Calculated properties

When monoclinic ScCdS2Cl (P2/m) is calculated with DFT (LDA) (remark: doubtful), the average high-frequency dielectric constant is 8.734 and the direction-averaged n(0) is 2.955. We ran DFT (PBEsol) on hexagonal GaN (P63/mmc) and found that its average high-frequency dielectric constant is 9.421 and its direction-averaged n(0) is 3.069. In experiments on GaN (hexagonal, P63mc), the refractive index is 2.33 (at 1240 nm, at 1 eV). In experiments on GaN (wurtzite, P63mc), the electronic permittivity is 5.35 (high-frequency). When trigonal AlGa2PAs2 (P3m1) (-0.5% biaxial strain in the (0001) plane) is calculated with DFT (PBE) (remark: doubtful), the average high-frequency dielectric constant is 11.40. When rhombohedral GaP (R-3m) (+0.5% biaxial strain in the (11-20) plane) is calculated with DFT (PBEsol) (remark: doubtful), the average high-frequency dielectric constant is 12.73 and the direction-averaged n(0) is 3.568. In experiments on unstrained GaP (F-43m), the electronic permittivity is 9.075 (single crystal) and the refractive index is 3.31 (visible). We ran DFT (PBEsol) on rhombohedral NbKO3 and found that its average high-frequency dielectric constant is 5.575, its direction-averaged n(0) is 2.361 and its Δn (ne − no) is -0.087. When NbKO3 (Amm2) is measured, the electronic permittivity is 4.5 (single crystal, at 1060 nm, square of refractive index at 1.06 um), the refractive index is 2.3 and the size of the birefringence is 0.1478 (single crystal). When trigonal Ga6PN5 (P31m) (+1% biaxial strain in the (0001) plane) is calculated with DFT (r2SCAN), the average high-frequency dielectric constant is 6.467. When ZnTe (F-43m) (at 4 GPa) is calculated with DFT (PBE), the average high-frequency dielectric constant is 8.803. Experimentally, ZnTe (F-43m) at ambient pressure has an electronic permittivity of 7.28 (300 K). When tetragonal TiZrSr2O6 (I4/m) (-1% uniaxial strain along [001]) is calculated with r2SCAN+D3(BJ)-ATM, the average high-frequency dielectric constant is 4.833, the direction-averaged n(0) is 2.198 and the Δn (ne − no) is 0.022. We ran DFT (PBEsol) on tetragonal SeO2 (P41212) and found that its average high-frequency dielectric constant is 5.397, its direction-averaged n(0) is 2.323 and its Δn (ne − no) is 0.125. In the lab, SeO2 (P42/mbc) shows a refractive index of 1.76 (at 589 nm) and a size of the birefringence of 0.03 (at 589 nm). When orthorhombic Ta2O5 (Cmmm) (+0.75% biaxial strain in the (001) plane) is calculated with DFT (r2SCAN), the average high-frequency dielectric constant is 4.892 and the direction-averaged n(0) is 2.212. In experiments on unstrained Ta2O5 (phase not stated), the electronic permittivity is 4.84 (from refractive index squared) and the refractive index is 2.28 (at 400 nm). We ran DFT (PBE) on TlAl2P3 (I-4m2) (remark: doubtful) and found that its average high-frequency dielectric constant is 10.93 and its direction-averaged n(0) is 3.306. When monoclinic Ga3InN4 (Pm) (+2% uniaxial strain along [010]) is calculated with DFT (PBE) (remark: doubtful), the average high-frequency dielectric constant is 7.844 and the direction-averaged n(0) is 2.801. We ran DFT (PBEsol) on zinc blende BSb and found that its average high-frequency dielectric constant is 11.31, its direction-averaged n(0) is 3.363 and its Δn (ne − no) is 0.000. We ran DFT (PBEsol) on tetragonal SrSe2 (I4/mcm) (on the lattice of SrS2) (remark: doubtful) and found that its average high-frequency dielectric constant is 8.990 and its direction-averaged n(0) is 2.998. When chalcopyrite NaPN2 (I-42d) (-0.8% biaxial strain in the (001) plane) is calculated with DFT (LDA), the average high-frequency dielectric constant is 4.048, the direction-averaged n(0) is 2.012 and the Δn (ne − no) is -0.003. When orthorhombic CuCsO (Cmcm) is calculated with DFT (PBEsol) (remark: doubtful), the average high-frequency dielectric constant is 4.245 and the direction-averaged n(0) is 2.060.